BaBiLiTe3 (space group P21/m) | SOGGA | theoretical energy band gap 1.13 eV
Al4CuRu (space group P4/mmm), (101)-oriented surface, film thickness 6.7 Å | r2SCAN meta-GGA | vacuum work function 4.35 eV
AuBa2Pd4Sn3 (space group C222), Al_Sn defect (5-fold site), substitution level 1/9 | r2SCAN meta-GGA | electronic density of states near the Fermi level (within about 0.4 eV) 0.502 states/eV per atom
BaCu2O2 (space group I41/amd), P_O defect, substitution level 1/12 | PBEsol+U | total spin magnetic moment of the cell 1 μB | max. atomic spin moment m_s 0.436 μB